Computed values

amorphous In2O3, O atom (bonded to 3 In at 2.02 to 2.06 Å), defect-free, quenched sample 2; r²SCAN with semicore states (remark: such values missed their lab check; a learned potential made the glass); quadrupole coupling C_Q of ¹⁷O: 5.47 MHz
a-GaZnO (Ga:Zn = 5:1), O atom (bonded to 2 Ga; 3.70 Å from the defect) at an O vacancy (charge +2; the missing O was bonded to 1 Ga and 2 Zn; nearest metals Ga at 2.3 Å, Zn at 2.9 Å, Ga at 2.9 Å, Zn at 2.9 Å and Ga at 3.3 Å); LAK on r²SCAN geometries (remark: such values missed their lab check; a learned potential made the glass); quadrupole coupling C_Q of ¹⁷O: 4.89 MHz
amorphous phase of In-Ga-Zn-O with 10:1:1 cation stoichiometry, O atom (bonded to 3 In at 2.06 to 2.15 Å), quenched sample no. 2, free of defects; r²SCAN (remark: such values missed their lab check; a learned potential made the glass); quadrupole coupling C_Q of ¹⁷O: 5.02 MHz; field-gradient asymmetry η: 0.73
amorphous phase of In-Ga-Zn-O with 1:1:4 cation stoichiometry, O atom (bonded to 1 Ga and 3 Zn; 3.68 Å from the defect) at an O vacancy holding two H (charge +2; as one H on metal and a hydroxyl; the missing O was bonded to 1 Ga and 2 Zn; nearest metals Ga at 1.8 Å, Zn at 1.9 Å, Zn at 2.9 Å, Ga at 3.3 Å and Zn at 3.4 Å); HSE06 on r²SCAN geometries (remark: such values missed their lab check; a learned potential made the glass); quadrupole coupling C_Q of ¹⁷O: 2.05 MHz
amorphous In-Ga oxide (In:Ga = 1:2), O atom (bonded to 1 In and 2 Ga; to 1 In and 3 Ga without the defect; 3.58 Å from the defect) at interstitial H (charge +1; as a hydroxyl; nearest metals Ga at 2.5 Å, Ga at 2.6 Å, In at 2.7 Å, Ga at 2.7 Å and In at 2.9 Å); HSE06 on r²SCAN geometries (remark: such values missed their lab check; a learned potential made the glass; includes a lasting rearrangement of the glass); quadrupole coupling C_Q of ¹⁷O: 3.65 MHz
Ga<sub>2</sub>O<sub>3</sub> in the amorphous state, O atom (bonded to 3 Ga; 3.11 Å from the defect) at an O vacancy (charge 0; the missing O was bonded to 3 Ga; nearest metals Ga at 1.4 Å, Ga at 1.5 Å, Ga at 2.3 Å, Ga at 3.2 Å and Ga at 3.6 Å); LAK on r²SCAN geometries (remark: such values missed their lab check; a learned potential made the glass); quadrupole coupling C_Q of ¹⁷O: 5.23 MHz
reduced-density amorphous InGaZnO<sub>4</sub> (ρ = 4.75 g cm⁻³), O atom (bonded to 2 Ga and 1 Zn at 1.83 to 2.15 Å), quenched sample no. 8, free of defects; r²SCAN with semicore states (remark: such values missed their lab check; a learned potential made the glass; the sign means little, as η is near 1); quadrupole coupling C_Q of ¹⁷O: -3.45 MHz
a-InGaO (In:Ga = 1:1), O atom (bonded to 2 In and 1 Ga; 2.73 Å from the defect) at an O vacancy (charge 0; the missing O was bonded to 2 In and 1 Ga; nearest metals In at 1.6 Å, In at 1.8 Å, Ga at 2.2 Å, Ga at 3.6 Å and Ga at 3.7 Å); HSE06 on r²SCAN geometries (remark: such values missed their lab check; a learned potential made the glass); quadrupole coupling C_Q of ¹⁷O: 5.94 MHz
amorphous In-Ga-Zn oxide (In:Ga:Zn = 2:1:2), O atom (of a hydroxyl; neighbours Zn at 2.03 Å (which has 5 O), Zn at 2.10 Å (4 O), In at 2.23 Å (5 O); H at 0.976 Å; 0.98 Å from the defect) at interstitial H (charge +1; as a hydroxyl; nearest metals Zn at 2.5 Å, Zn at 2.6 Å, In at 2.8 Å, Zn at 2.9 Å and Zn at 3.0 Å); r²SCAN (remark: such values missed their lab check; a learned potential made the glass); quadrupole coupling C_Q of ¹⁷O: -6.07 MHz; field-gradient asymmetry η: 0.33
amorphous phase of In-Ga-Zn-O with 4:2:3 cation stoichiometry, O atom (bonded to 3 In; 3.43 Å from the defect) at interstitial H (charge +1; as a hydroxyl; nearest metals Zn at 2.4 Å, In at 2.4 Å, In at 2.7 Å, In at 2.8 Å and In at 3.0 Å); LAK on r²SCAN geometries (remark: such values missed their lab check; a learned potential made the glass); quadrupole coupling C_Q of ¹⁷O: 4.49 MHz
a-InGaO (In:Ga = 3:1), O atom (bonded to 2 In and 1 Ga; 2.73 Å from the defect) at an O vacancy holding one H (charge -1; as H on metal; the missing O was bonded to 2 In and 2 Ga; nearest metals Ga at 2.0 Å, In at 2.2 Å, In at 2.4 Å, Ga at 2.5 Å and Ga at 3.3 Å); HSE06 on r²SCAN geometries (remark: such values missed their lab check; a learned potential made the glass; it may ionize in a larger cell; metals trap two of the electrons, and in HSE06 such forms are almost never as stable as charge +1; includes a lasting rearrangement of the glass); quadrupole coupling C_Q of ¹⁷O: 5.06 MHz
amorphous phase of In-Ga-Zn-O with 5:1:3 cation stoichiometry, O atom (bonded to 2 In, 1 Ga and 1 Zn at 1.84 to 2.28 Å), quenched sample no. 1, free of defects; r²SCAN (remark: such values missed their lab check; a learned potential made the glass); quadrupole coupling C_Q of ¹⁷O: 1.86 MHz; field-gradient asymmetry η: 0.74